First-principles data

rev-vdW-DF2 run on amorphous SiO2 surface with 4.1 OH groups per nm², band of the O-H stretch of hydrogen-bonded OH bonded to Si (the highest in wavenumber of 3 such; one mode per cell) at the reacting site after the step O-H* + Hf(NEtMe)4 → O-Hf(NEtMe)3* + HNEtMe, 1.5 nm² surface cell (remark: one small patch, and a learned potential made the glass; the product may have lower forms) finished: average length of the stretching bonds = 0.995 angstrom
r2SCAN+rVV10 run on otherwise hydrogen-covered silicon (110) face, band of the symmetric Ge-H stretch of GeH3 bonded to Si (one mode per cell) at the reacting site after the step GeH4(g) → GeH3* + H* (at two bonded surface atoms (bare Si and bare Si)), 1.3 nm² surface cell (remark: the product may have lower forms) finished: average length of the stretching bonds = 1.532 angstrom, bond-parallel Cartesian force constant k∥ between the two bonded atoms = 15.5 eV/Å²